a free-standing (011) film of 8 cation layers cut from polar orthorhombic (Pca21) Hf0.5Zr0.5O2, polar axis c, Hf and Zr in alternate planes, with 3 × (O added as a peroxide) on each face per 37 Å² cell; one-shot HSE06 on r2SCAN+rVV10 orbitals and geometries (remark: not checked against measurements; the k-mesh can miss a band edge); electron affinity (from the bulk band edge, polarization's positive face): 2.74 eV; electron affinity (from the bulk band edge, polarization's negative face): 3.90 eV